Calculated properties

At the r2SCAN meta-GGA level, TlLuS₂ (thallium lutetium sulfide) in R3̄m shows a number of electrons in occupied 6s states per Tl atom of 1.9, a thallium 6s band centre (filled states only, valence band top at zero) of -4.76 eV, a number of electrons in occupied 6p states per Tl atom of 0.9, a number of electrons in occupied 5d states per Lu atom of 1.8, a number of electrons in occupied 4f states per Lu atom of 14 and a lutetium 4f band centre (filled states only, valence band top at zero) of -4.59 eV.
At the r2SCAN+rVV10 level, Cd₂PtI₈ (cadmium platinum iodide) in C2/m shows a number of electrons in occupied 4d states per Cd atom of 10, a cadmium 4d band centre (filled states only, valence band top at zero) of -8.04 eV, a number of electrons in occupied 5d states per Pt atom of 8.6, a platinum 5d band centre (filled states only, valence band top at zero) of -3.56 eV, a number of electrons in occupied 5p states per I atom of 5.3 and an iodine 5p band centre (filled states only, valence band top at zero) of -1.80 eV.